According to LDA, a freestanding sheet of NbTe<sub>4</sub>V (remark: doubtful) has a density of states within about 0.2 eV of the Fermi level of 0.883 states/eV per atom.
According to PBE, Li2TaNbO6 (R3) (-0.8% uniaxial strain along [0001]) has a volume of 10.8 Å³ per atom.
According to r2SCAN+rVV10, TiTaS2Te2 (P-6m2) (at 1 GPa) has a calculated band gap of 0.00 eV.
According to MACE-MPA-0 (machine-learned potential), rock-salt GaN (Fm-3m, No. 225) has a bulk modulus of 202 GPa. When it is measured, the bulk modulus is 208 GPa (rock salt, high-pressure phase, bulk sample, high-pressure X-ray diffraction).
At the PBE level, Pt3Se4Te2 (C2/m) (at 1 GPa) shows a calculated band gap of 0.00 eV.
At the PET-OMat-S (machine-learned potential) level, Ag2InGaTe4 (Aem2) shows a formation energy of -0.27 eV per atom.
At the PET-OMAD-S (machine-learned potential) level, PbSnCdTe3 (I4mm) shows a formation energy of -0.30 eV per atom.
According to MS2, antiperovskite CInTi<sub>3</sub> has a density of states within about 0.2 eV of the Fermi level of 0.636 states/eV per atom.
At the PBE level, In₂GaAlP₄ (#156) shows a density of 3.965 g/cm³, a mean distance to the nearest neighbour of 2.449 Å, a lattice constant a of 4.040 Å, a lattice constant c of 13.34 Å and a mean distance from the P site to its 4 nearest neighbours of 2.485 Å.
According to PBE, rock-salt TaC (Fm-3m) has a bulk modulus of 328 GPa. In the lab, it shows a bulk modulus of 330 GPa.
According to PBEsol, HfZrO4 (Pmmn) (+2% biaxial strain in the (001) plane) has an electron effective mass of 0.84 electron masses.
According to HSEsol, a sheet of BiScSeTe2 (+4.8% uniaxial strain along a shortest lattice vector, other dimensions held) has an ionization energy of 5.97 eV.
At the PBEsol level, Hf<sub>2</sub>MoO<sub>8</sub>Zr (Pmm2, No. 25) (remark: doubtful: it includes the strain energy of another functional's geometry) shows a formation energy of -3.11 eV per atom.
According to HSEsol, GaInO<sub>6</sub>Y<sub>2</sub> (P-6m2, No. 187) (external pressure of 2 GPa) has a calculated band gap of 3.88 eV.
At the PBEsol level, Mg5Zn2O7 (C2/m) shows a static dielectric constant of 13.7.
According to PBEsol, GeOs<sub>4</sub>Si<sub>3</sub> (R3, No. 146) has a hole mass (harmonic mean over directions) of 1.156 m_e.